We ran r²SCAN ΔSCF on r²SCAN+rVV10 geometries on a surface Al atom (bonded to 3 N, and to N of the adsorbate; level with the adsorbate-free surface's top heavy atom) beside reacted SiH3(NiPr2) (split into C6H16NSi (on Al and N) and H (on Al)) on bare AlN (10-10) substrate (coverage 1.08 per nm²) (remark: its lab check passed, but had no case like this; other products may be lower) and found that its binding energy offset of the aluminum 2p3/2 photoemission peak from the substrate's own peak is 0.36 eV, its Al 2p3/2 BE shift from the substrate line (initial-state part only) is 0.27 eV and its screening component of the substrate-referenced aluminum 2p3/2 binding-energy shift is 0.09 eV.